We ran transition-state theory on optB88-vdW//r2SCAN+rVV10 (no better than guessing on published processes) on the initial uptake of bis(2,4-dimethylpentadienyl)ruthenium with no inhibitor on bare cubic TaN(100), distorted versus amorphous SiO2 with 4.1 OH per nm² (precursor at 10 Pa) (remark: r2SCAN+rVV10 missed its lab check on sticking probabilities; first steps on ideal surfaces, not a film's selectivity; one patch of a glass that a learned potential made; the limits are for a further step that takes 1 s or no time; the slab has a lower form; this approach missed its lab check on selectivity; uptake on SiO2 is rough; uptake on TaN(100) may be too high) and found that its lower bound on log₁₀(r_TaN(100)/r_SiO2) at 150 °C is 0.0 and its upper limit of log10 of the uptake rate on TaN(100) over that on SiO2 at 150 °C is 6.0.